When the band of the bend of OH bonded to Si (the highest in wavenumber of 3 such; one mode per cell) at the reacting site after the step O-H* + Si(nPr)(OMe)3 → O-Si(nPr)(OMe)2* + MeOH on SiO2(101) (α-cristobalite, 4.9 single silanols/nm²) (computational cell 1.6 nm² in area) is calculated with r2SCAN+rVV10 (remark: such values missed their lab check in r2SCAN+rVV10; the product may have lower forms), the harmonic wavenumber is 1051 cm-1 and the harmonic wavenumber with D in place of H is 783 cm-1.

When the band of the antisymmetric P-H stretch of PH2 bonded to Si (one mode per cell) at the reacting site after the step PH3(g) → PH2* + H* (at an adatom and the nearest rest atom (bare Si and bare Si)) on clean Si(111)-2×2 with adatoms (computational cell 1.5 nm² in area) is calculated with DFT (PBEsol) (remark: the product may have lower forms), the harmonic wavenumber is 2286 cm-1.